compound; space group; case; theory; remark; Huang–Rhys factor for lattice relaxation after the charge-state change -1 → 0, evaluated in charge state 0; ħΩ (charge 0, 0/-1 configuration coordinate) [meV]; ħΩ (charge -1, 0/-1 configuration coordinate) [meV]
IGZO; P2/m, monoclinic; F at an interstitial site neighboring F at an interstitial site, ordered-cation model, N↑ − N↓ equivalent to 0 μB at q = 0 and 1 μB at q = -1, q = 0 not in its lowest-energy configuration but a metastable one; HISS; "a lower electronic state was found; it has rearranged away from the named sites; one charge is never the lowest (negative U); one vibration describes it poorly; such values missed their lab check"; 97; 32; 51